According to MACE-MPA-0 (machine-learned potential), RbK₃SeS₄ (R3m, no. 160) has a bulk modulus B0 of 15 GPa.

At the rev-vdW-DF2 level, a (001)-oriented surface of W₂Ta (Fmmm, no. 69) (film thickness 13.5 Å) shows an E_vac − EF of 5.01 eV.